Calculated properties

Mg3Zn3SSe5 (space group Cm), 1 + 1 superlattice by PET-OMat-S (machine-learned potential) → formation energy -0.98 eV/atom
NaLiZn3Te4 (space group F-43m), 2 + 2 superlattice by PBEsol+D3(BJ) (remark: doubtful: it includes the strain energy of another functional's geometry) → formation energy -0.43 eV/atom